Simulation summary

When Sr3Sc2O6 [I4/mmm] (+2.25% shear strain between [100] and [001]) is calculated with HSE06, the theoretical lowest direct bandgap is 4.037 eV.
When BiSbP2Te6 [Cm] (-4.5% biaxial strain in the (100) plane) is calculated with HSE06+D3(BJ) (remark: doubtful), the theoretical lowest direct bandgap is 0.478 eV.
We ran DD-r²SCANH on C6H10O3 [P32] (at 8 GPa) and found that its theoretical lowest direct bandgap is 8.099 eV.
We ran HSE06+D3 on monoclinic C12H12Te4 [C2/m] (pressurized to 4.5 GPa) and found that its theoretical lowest direct bandgap is 0.805 eV.
We ran rev-vdW-DF2 on monoclinic Mo3S4Se2 [Cm] (-1.5% biaxial strain parallel to (001)) and found that its theoretical lowest direct bandgap is 1.159 eV.
When tetragonal germanium diselenide [I-42d] is calculated with r²SCANh, the theoretical lowest direct bandgap is 2.817 eV. When GeSe2 (P21/c) is measured, the band gap is 2.5 eV (crystalline).
When CBrN [Pmmn] (-1.6% biaxial strain in the (010) plane) is calculated with HLE17, the theoretical lowest direct bandgap is 5.605 eV.
We ran rev-vdW-DF2 on La2SnBr2 [P-3m1] and found that its theoretical lowest direct bandgap is 0.375 eV.